Calculated properties

* ordered Ba$_{0.5}$Sr$_{0.5}$LaAu$_2$Sn$_2$ (C2/m): WC (remark: doubtful: the cell and its end members may not have kept one structure) alloy formation enthalpy from the P-3m1 parent compounds BaLaAu$_2$Sn$_2$ and SrLaAu$_2$Sn$_2$ 4.319 meV per atom